We ran r2SCAN on an O atom (bonded to 2 In and 1 Ga at 1.84 to 2.07 Å) in amorphous In-Ga-Zn oxide (In:Ga:Zn = 4:1:1) (defect-free, quenched sample 2) (remark: such values missed their lab check; a learned potential made the glass) and found that its quadrupole coupling C_Q of ¹⁷O is 5.30 MHz and its field-gradient asymmetry η is 0.05.
When the third transition state in the aqueous cleavage of the Si-O bond of Si(NH2)2(OH)-OSiH3 (a cluster model of silicon oxynitride) by acid hydrolysis with H3O⁺ (3 further explicit waters, etchant at 1 mol/L, associative path; at this point: 2 H transfers) is calculated with ωB97M-V/SMD//B3LYP-D4, the Si-O Wiberg bond order (bond to the leaving group) is 0.66, the intrinsic atomic orbital charge on the central Si is 1.83 e and the intrinsic atomic orbital charge on the leaving O is -1.02 e.
We ran HSE06 on r2SCAN+rVV10 geometries on polar orthorhombic (Pca21) HfO2 with Te on 6.25% of the cation sites (stress-free, one quasi-random Hf30Te2O64 cell, uniform polarization reversal through the tetragonal structure) (remark: the tetragonal structure is distorted) and found that its theoretical band gap (at the transition state) is 4.75 eV.
When a Ga atom (with a share of the trapped electrons; neighbours O at 1.90, 1.91 and 1.95 Å; nearest metal In at 2.73 Å; 2.55 Å from the defect) at an O vacancy holding one H (charge -1; as H on metal; the missing O was bonded to 3 Ga; nearest metals Ga at 1.9 Å, Ga at 2.4 Å, Ga at 2.5 Å, Ga at 2.7 Å and Zn at 3.4 Å) in amorphous InGaZnO<sub>4</sub> cooled from the melt at 3 K/ps is calculated with r2SCAN ΔSCF (remark: not checked against measurements; a learned potential made the glass; it may ionize in a larger cell; metals trap two of the electrons, and in HSE06 such forms are almost never as stable as charge +1; without the cell's charged background, about 0.2 eV higher per unit of positive charge), the core-level Ga 2p binding-energy shift (relative to its element's mean in the defect-free film) is -0.75 eV.
We ran r2SCAN+rVV10 on the reaction H2O(g) → OH* + H* (dissociative adsorption; OH goes to the Ga atom and H to the N atom) at two top atoms that surface each other across a trough (bare Ga and bare N) on clean GaN(10-10) surface (1.32 nm² cell) and found that its zero-point correction to the reaction energy (from the separated reactants to the product) is 0.09 eV.
When the third transition state in the aqueous cleavage of the Si-N bond of SiF3-NHSiH3 (a cluster model of silicon nitride) by water (helped by acetic acid) (3 further explicit waters, etchant at 1 mol/L, associative path; at this point: 2 H transfers) is calculated with B3LYP-D4/C-PCM, the Si-N distance (bond to the leaving group) is 1.797 Å and the magnitude of the imaginary frequency is 1016 cm-1.
We ran HSE06 on a substitutional Sb impurity at the Hf site in HfZrO<sub>4</sub> (space group Pc, no. 7) (polar orthorhombic phase, Hf and Zr in alternate (001) planes, charge -2, spin 1/2, about C1 symmetry, nucleus: Sb with 5 O at 2.04 to 2.45 Å, part of the defect, 3.32 Å from the atom with the most spin) (remark: this charge is never the stable one; a lower, rearranged state exists; the isotropic part lacks core polarization) and found that its isotropic ¹²¹Sb hyperfine coupling a is 315 MHz and its axial ¹²¹Sb hyperfine coupling b (A∥ = a + 2b) is 36.8 MHz.
When the Si self-interstitial in 3C-SiC (space group F-43m, no. 216) (3C polytype, charge +1, spin 1/2, about Cs symmetry, nucleus: C with 4 Si at 1.80 to 1.89 Å, 4.01 Å from the atom with the most spin) is calculated with r2SCAN on HSE06 geometries (remark: this charge is never the stable one; the state is in doubt; in a test radical the isotropic part was over 25% off the all-electron value), the isotropic ¹³C hyperfine coupling a is 24.1 MHz and the axial ¹³C hyperfine coupling b (A∥ = a + 2b) is 1.32 MHz.
When the gas-phase dissociative electron attachment e⁻ + Ru(allyl)2(CO) → Ru(allyl)(CO)⁻ + allyl is calculated with ωB97M-V//ωB97X-D3(BJ) (remark: not checked against measurements; a ground state's spin is unsure), the thermochemical threshold energy at 0 K is 1.95 eV.
We ran r2SCAN on HSE06 geometries on the Fe interstitial in α-Al<sub>2</sub>O<sub>3</sub> (space group R-3c, no. 167) (charge -1, spin 1/2, about C1 symmetry, nucleus: Al with 6 O at 1.73 to 2.02 Å, 4.49 Å from the atom with the most spin) (remark: this charge is never the stable one; the isotropic part lacks core polarization) and found that its isotropic ²⁷Al hyperfine coupling a is -16.6 MHz and its axial ²⁷Al hyperfine coupling b (A∥ = a + 2b) is -0.47 MHz.
We ran LAK on r2SCAN geometries on hexagonal ZnO (P63mc) in which Sb substitutes for 2.08% of the Zn (dopant concentration 8.8×10²⁰ cm⁻³) (periodic array of neutral dopants, at the undoped r2SCAN lattice, site symmetry 3m, no spin-orbit coupling) (remark: the same calculation in HSE06 missed its lab check; another form is close in energy, and other methods may prefer it) and found that its theoretical change in the band gap on doping (between the host-like band edges) is 0.288 eV.
When an O atom (bonded to 3 In and 1 Ga at 1.98 to 2.32 Å) in amorphous indium gallium oxide with an atomic In:Ga ratio of 1:1 (defect-free, quenched sample 1) is calculated with r2SCAN (remark: such values missed their lab check; a learned potential made the glass), the quadrupole coupling C_Q of ¹⁷O is 2.45 MHz and the field-gradient asymmetry η is 0.56.